Simulation summary

At the HSE level, InZrSc(100) surface (#107) (film thickness 8.2 Å) shows a work function Φ of 3.04 eV.
At the DFT-LDA level, Pd$_{2}$LaGeSb(110) surface (#129) (film thickness 8.9 Å) shows a work function Φ of 4.31 eV.
According to HSE12s, the (101) surface of Gd2CoAl4Ge2 (I4/mmm) (8.0 Å film) has a work function Φ of 3.96 eV.
At the optPBE-vdW level, MoNb$_{2}$ZrN$_{4}$(11-20) surface (#156) (film thickness 7.5 Å) shows a work function Φ of 4.07 eV.
According to GGA-PBEsol, Al$_{2}$GaNi$_{4}$Y(11-20) surface (#166) (film thickness 8.0 Å) has a work function Φ of 4.39 eV.
According to MS1, Zn$_{3}$Mo(111) surface (#221) (film thickness 6.6 Å) has a work function Φ of 4.34 eV.
According to GGA-PBEsol, RuLiO$_{3}$(001) surface (#62) (film thickness 7.5 Å) has a work function Φ of 5.65 eV.
According to GGA-PBEsol, the (100) surface of Pt4Ni5 (I4/mmm) (11.7 Å film) has a work function Φ of 4.96 eV.
According to optB86b-vdW+SOC, Pt$_{3}$U(10-10) surface (#194) (film thickness 9.8 Å) (remark: doubtful) has a work function Φ of 4.07 eV.
According to EV93, GaCu$_{2}$La$_{2}$(100) surface (#71) (film thickness 8.6 Å) has a work function Φ of 2.65 eV.
At the rev-vdW-DF2 level, Zn$_{2}$PdBa(11-20) surface (#160) (film thickness 8.8 Å) shows a work function Φ of 3.13 eV.
At the r2SCAN+rVV10 level, a sheet of TaTe2 (R3m) (2 layers) shows a work function Φ of 5.10 eV.